Simulation summary

| formula | space group | case | theory | result |
|---|---|---|---|---|
| Hf2CS MAX phase | - | - | BEEF-vdW | average DOS within approximately ±0.2 eV of the Fermi level 0.181 states/eV per atom |
| HfPdAu | I4mm, tetragonal | - | DFT-LDA | average DOS within approximately ±0.2 eV of the Fermi level 0.366 states/eV per atom; Fermi-surface average of vF 5.608 10⁵ m/s |
| UCoGa5 | P4/mmm, tetragonal | uniaxial strain ε = +3% along [001] | WC | average DOS within approximately ±0.2 eV of the Fermi level 0.764 states/eV per atom |
| platinum | R-3m, rhombohedral | - | SOGGA | average DOS within approximately ±0.2 eV of the Fermi level 1.795 states/eV per atom; Fermi-surface average of vF 3.568 10⁵ m/s |
| Fe6PtPdNi2 | P4mm | -3% biaxial strain in the (001) plane | DFT (r2SCAN) | average DOS within approximately ±0.2 eV of the Fermi level 0.632 states/eV per atom; spin polarization near EF -54.50 %; largest single-site spin moment (m_max) 3.009 μ_B |
| V2ReS6 | Cm | - | vdW-DF-C09 | average DOS within approximately ±0.2 eV of the Fermi level 0.418 states/eV per atom |
| Zr3Ru3GeSi2 | P-62m, hexagonal | - | DFT (r2SCAN) | average DOS within approximately ±0.2 eV of the Fermi level 0.446 states/eV per atom |
| TaMo2S2Se4 | P3m1, trigonal | - | r²SCAN+rVV10 | average DOS within approximately ±0.2 eV of the Fermi level 0.284 states/eV per atom |